DFT results

CsRbIn2I6 [Cm] / r2SCAN / formation energy per atom: -1.24 eV/atom
CaBa3Se4 [P4/mmm, #123] / r2SCAN / formation energy per atom: -2.31 eV/atom
Tl2TeCl2Br4 [I4/m, #87] / LDA / formation energy per atom: -0.88 eV/atom
BaSrSc4S4Se4 [C222] / PBEsol / formation energy per atom: -1.76 eV/atom